First-principles data

| Formula | Space group | Functional | Result |
|---|---|---|---|
| trigonal In3GaAl2Sb6 | P3m1, No. 156 | PET-MAD-S 1.6+D3(BJ) (machine-learned potential) | lowest optical phonon at the zone centre (negative if imaginary) 24.25 cm⁻¹; mean lattice thermal conductivity at 300 K 9.669 W/(m K); lattice thermal conductivity across the c axis at 300 K 11.23 W/(m K); lattice thermal conductivity along the c axis at 300 K 6.549 W/(m K); mean lattice thermal conductivity at 300 K with a single isotope of each element 9.768 W/(m K) |
| orthorhombic BaCa2O3 | Immm, No. 71 | MACE-MPA-0 (machine-learned potential) | lowest optical phonon at the zone centre (negative if imaginary) -87.89 cm⁻¹ |